crystal, space group, system, theory, result
NbPd6Cu, "Amm2, orthorhombic", "biaxial ε_∥ = +1%, (010) plane", r²SCAN, volume per atom 14.9 Å³/atom
Sc2NbMo3, "R-3m, rhombohedral", -, LDA (VWN)+SOC, "near-Fermi-level density of states (DOS, window half-width ≈ 0.2 eV) 1.303 states/eV per atom"
Fe4PtPdNi2, "Cmmm, orthorhombic", at a pressure of 10 GPa, HSE03, calculated energy gap 0.00 eV
RbKAgP, "P2_1/m, monoclinic", -, SevenNet-l3i5 (machine-learned potential), lowest Γ-point phonon frequency excluding acoustic modes (imaginary reported as negative) 47.30 cm-1